With r²SCAN+rVV10, we obtain for K₂Li₆HfTe₆ (space group R3̄) a total magnetic moment per atom of 0.00 μ_B/atom. Calculations on Ba₃Mg₂Ir₄ (space group Amm2) with PBEsol yield a density of 9.15 g/cc, a signed distance to the hull of all other phases (positive above) of 128 meV/atom and a density of states at the Fermi level of 0.61 per eV per atom. Calculations on Ag2SiTe3 (space group Imm2) with r²SCAN+rVV10 yield a formation energy from the elements of -0.04 eV per atom. With r²SCAN+rVV10, we obtain for Ca₅YWO₇F₅ (space group P1) a calculated bandgap of 3.97 eV.